Simulation summary

LiY3Te4 (space group I4/mmm), (100) surface by r2SCAN+rVV10 => work function 3.0 eV
inverse perovskite Er3InN, (211) surface by DFT (PBEsol) => work function 3.0 eV
Ti3Co4Zn (space group R-3m), (01-18) surface by r2SCAN meta-GGA => work function 4.4 eV
Sr3Cu4Zn4 (space group Immm), (510) surface by r2SCAN meta-GGA => work function 3.1 eV
Y2MgGa2 (space group P4/mbm), (310) surface by DFT (PBEsol) => work function 3.7 eV
Mg2ZrIn3 (space group Cmmm), (010) surface by r2SCAN meta-GGA => work function 4.0 eV
Ni3Sn4 (space group C2/m), (11-1) surface, spin-restricted by r2SCAN meta-GGA => work function 4.4 eV
Sc5Se6 (space group C2/m), (131) surface by r2SCAN+rVV10 => work function 3.4 eV
FeB-type TiSi (space group Pnma), (211) surface by r2SCAN meta-GGA => work function 4.1 eV
Fe7Pt6 (space group R-3m), (10-14) surface by r2SCAN meta-GGA => work function 4.4 eV
Pd20Te7 (space group R-3), (0001) surface by r2SCAN meta-GGA => work function 4.7 eV
tsumoite (BiTe), (0001) surface by r2SCAN+D4 => work function 4.6 eV